{"formula": "Ti2CS MAX phase", "case": "(11-20) surface plane, 7.9 Å thick", "xc": "PBEsol", "density of states within about 0.2 eV of the Fermi level [states/eV per atom]": 0.488}
{"formula": "PtPd3Ni2Si3", "sg": "Amm2", "xc": "PBEsol", "density of states within about 0.2 eV of the Fermi level [states/eV per atom]": 0.214, "shear modulus (Hill average) [GPa]": 67.69, "Young's modulus (Hill average) [GPa]": 183.5, "Poisson's ratio (Hill average)": 0.355, "longitudinal speed of sound in a polycrystal [km/s]": 5.446, "transverse speed of sound in a polycrystal [km/s]": 2.579}